Simulation summary

Crystal; Space group; System; Functional; Result; measured
BaOsFeO₆; P-31m; -; SevenNet-l3i5 (machine-learned potential); volume 15 Å³/atom; -
Si; C2/m; +3.6% biaxial strain in the (010) plane; evGW@r²SCAN; calculated band gap 1.3 eV; unstrained Si (phase not stated): band gap 1.12 eV (near room temperature)
C₈H₆Cl₄; P-1; constrained to the C₈H₆Br₄ lattice; EV93; calculated smallest direct gap 3.566 eV; -
Ag2Se3; Immm; -; PBEsol; formation energy 0.1 eV/atom; -